DFT results

Ag5CsTe3 (space group P42/mnm), structure from r2SCAN with the rVV10 vdW correction
functional: HSE06 with spin-orbit coupling
calculated VBM–CBM gap: 0.38 eV

Cr2O12S3 (space group R-3)
functional: r2SCANh
calculated VBM–CBM gap: 4.32 eV